Computed values

Calculations on CaAg₂Au₄Al in R3̄m with r2SCAN yield an average Bader volume of Ca of 12.1 Å³, an average Bader volume of Ag of 17.4 Å³, an average Bader volume of Au of 23.2 Å³ and an average Bader volume of Al of 7.5 Å³. Calculations on Cs₈As₂Se in Immm with r2SCAN+rVV10 yield an average Bader volume of Cs of 39.0 Å³, an average Bader volume of As of 53.5 Å³ and an average Bader volume of Se of 49.4 Å³. With r2SCAN+U, we obtain for Cs₂CrP₃O₁₀ in P2₁/c an average Bader volume of Cs of 37.4 Å³, an average Bader volume of Cr of 7.7 Å³, an average Bader volume of P of 2.9 Å³ and an average Bader volume of O of 16.6 Å³. Calculations on TlErP2Se6 in P21 with r2SCAN+rVV10 yield an average Bader volume of Tl of 29.6 Å³, an average Bader volume of Er of 16.0 Å³, an average Bader volume of P of 14.7 Å³ and an average Bader volume of Se of 30.3 Å³. With r2SCAN+rVV10, we obtain for Sr₂CaPd₃Sb₄ in P4̄m2 an average Bader volume of Sr of 20.3 Å³, an average Bader volume of Ca of 13.9 Å³, an average Bader volume of Pd of 24.6 Å³ and an average Bader volume of Sb of 31.0 Å³. Calculations on TlSr₂Al₂F₁₁ in I4/mmm with r2SCAN yield an average Bader volume of Tl of 30.4 Å³, an average Bader volume of Sr of 16.0 Å³, an average Bader volume of Al of 3.0 Å³ and an average Bader volume of F of 14.1 Å³. With r2SCAN, we obtain for Ba₂PdCu₃Sb₄ in P4̄m2 an average Bader volume of Ba of 25.9 Å³, an average Bader volume of Pd of 21.8 Å³, an average Bader volume of Cu of 16.7 Å³ and an average Bader volume of Sb of 28.7 Å³. Calculations on WMo₃ in P4/mmm with r2SCAN yield an average Bader volume of W of 16.6 Å³ and an average Bader volume of Mo of 15.4 Å³. Calculations on La3Cu2Zn7 in R-3m with r2SCAN yield an average Bader volume of La of 23.0 Å³, an average Bader volume of Cu of 15.7 Å³ and an average Bader volume of Zn of 18.0 Å³. Calculations on Y₂RuZn₄ in P4/nmm with r2SCAN yield an average Bader volume of Y of 15.9 Å³, an average Bader volume of Ru of 21.3 Å³ and an average Bader volume of Zn of 18.2 Å³. Calculations on NaAg₂Br₂Cl in Cmc2₁ with r2SCAN+rVV10 yield an average Bader volume of Na of 10.3 Å³, an average Bader volume of Ag of 24.7 Å³, an average Bader volume of Br of 38.5 Å³ and an average Bader volume of Cl of 36.2 Å³. Calculations on NaBa2OsO6 in Fm-3m with r2SCAN yield an average Bader volume of Na of 7.0 Å³, an average Bader volume of Ba of 22.7 Å³, an average Bader volume of Os of 9.1 Å³ and an average Bader volume of O of 13.4 Å³. With r2SCAN, we obtain for CaLuNi₂Al₄ in Amm2 an average Bader volume of Ca of 13.2 Å³, an average Bader volume of Lu of 16.2 Å³, an average Bader volume of Ni of 27.1 Å³ and an average Bader volume of Al of 14.1 Å³. With r2SCAN+U, we obtain for V₂SiO₄ in Fd3̄m an average Bader volume of V of 9.3 Å³, an average Bader volume of Si of 2.9 Å³ and an average Bader volume of O of 12.1 Å³. Calculations on FrAuH₃ in I4/mmm with r2SCAN yield an average Bader volume of Fr of 41.6 Å³, an average Bader volume of Au of 30.3 Å³ and an average Bader volume of H of 9.2 Å³. Calculations on BaAlH₄I in C2/m with r2SCAN yield an average Bader volume of Ba of 27.8 Å³, an average Bader volume of Al of 6.0 Å³, an average Bader volume of H of 13.5 Å³ and an average Bader volume of I of 52.6 Å³.